Calculated properties

PBEsol run on AlInAs2 on −2%-strained Al3GaAs2Sb2 (cation first) finished: magnitude of the barrier strain = 1.54 %